We ran r2SCAN-D4//ωB97X-D3(BJ) on an intermediate of the gas-phase ligand exchange Ru(C2H5)Cp(CO)2 + Al(CH3)3 → Ru(CH3)Cp(CO)2 + Al(C2H5)(CH3)2 (singlet state, after bond formation but before bond cleavage) (remark: not checked against measurements) and found that its enthalpy change from the free reactants at 298 K is 100.4 kJ/mol. When the sublimation Al3(OMe)3Cl6(s) → Al3(OMe)3Cl6(g) (crystalline molecular solid, P21/c symmetry, primitive-cell Z = 4) is calculated with r2SCAN+rVV10//rev-vdW-DF2 (remark: the same calculation in rev-vdW-DF2 missed its lab check on differences between like compounds), the sublimation energy at 0 K without ZPE is 123.9 kJ/mol and the ΔH_subl at T = 298 K is 118.1 kJ/mol. When the gas-phase reaction MoO(NMe2)4 → Mo(O)H(NMe2)3 + MeN=CH2 is calculated with r2SCAN-D4//PBE0-D3(BJ) (remark: not checked against measurements), the reaction enthalpy change, ΔH_rxn (298 K) is 121.6 kJ/mol. When the aqueous cleavage of the Si-Si bond of SiH(OSiH3)2-SiH3 (a cluster model of silicon's native oxide) by OH⁻ (3 further explicit waters, etchant at 1 mol/L, associative path) is calculated with r2SCAN-D4/SMD//B3LYP-D4 (remark: this method missed its lab check), the G_rel of the reactant complex (RC) at 25 °C, with the infinitely separated reactants set to zero is 39.8 kJ/mol, the ΔG of the first intermediate (adduct) vs. separated reactants at 25 °C is -3.7 kJ/mol, the free energy of the second transition state (Si–Si bond breaking) with respect to the isolated reactants at 25 °C is 16.5 kJ/mol, the G_rel of intermediate 2 after bond scission and attachment of a new group to the center (25 °C, reference: separated reactants) is -15.1 kJ/mol and the relative Gibbs energy of the post-reaction complex (25 °C, separated reactants as zero) is -129.6 kJ/mol. We ran HISS on one N atom replacing one O atom in amorphous In-Ga-Zn oxide (In:Ga:Zn atomic ratio 1:2:1) (O site with bonds to Zn (1.87, 1.91 Å) and In (1.99 Å) before defect formation, εF at the CBM, μ = ½E(N2) and ½E(O2)) (remark: a learned potential made the glass; not checked against measurements, and a related check on crystals missed; one site in one model; includes a lasting rearrangement of the glass) and found that its E_f (q = +1) is 5.88 eV. We ran harmonic transition-state theory on rev-vdW-DF2 on NH3* + F* → NH2* + HF* on Si-terminated TaSi2(10-12) (remark: this method missed its lab check on barriers; the saddle is mainly another motion than the bond's breaking) and found that its common logarithm of the rate constant of the forward reaction in s⁻¹ per site, at 200 °C and unit coverages is 0.3, its common logarithm of the rate constant of the forward reaction in s⁻¹ per site, at 300 °C and unit coverages is 2.5, its common logarithm of the rate constant of the forward reaction in s⁻¹ per site, at 400 °C and unit coverages is 4.0 and its log10 of the reverse reaction rate per site in s⁻¹ at unit coverages and 300 °C is 6.4. We ran PBEsol on HSE06 geometries on the O vacancy neighboring a Sn substitutional on Hf (V_O–Sn_Hf) in monoclinic hafnium dioxide [P21/c, no. 14] (charge +1, spin 1/2, on the O site with 3 Hf at a mean 2.08 Å, about C1 symmetry, nucleus: Sn with 6 O at 2.07 to 2.33 Å, part of the defect and with the most spin) (remark: this charge is never the stable one; the isotropic part lacks core polarization) and found that its isotropic ¹¹⁹Sn hyperfine coupling constant A_iso is -11082 MHz and its axial component b of the tin-119 hyperfine tensor (A∥ = A_iso + 2b) is -140 MHz. When orthorhombic ruthenium diboride (structure optimized with r2SCAN, axes chosen so that b > c > a) is calculated with LAK, the Sharvin conductance per unit area through the (001) plane is 0.305 ×10¹⁵ S/m², the Sharvin conductance per unit area through the (100) plane is 0.311 ×10¹⁵ S/m², the Sharvin conductance per unit area through the (010) plane is 0.485 ×10¹⁵ S/m², the Sharvin conductance per unit area through the (110) plane is 0.348 ×10¹⁵ S/m², the Sharvin conductance per unit area through the (101) plane is 0.325 ×10¹⁵ S/m² and the Sharvin conductance per unit area through the (011) plane is 0.406 ×10¹⁵ S/m².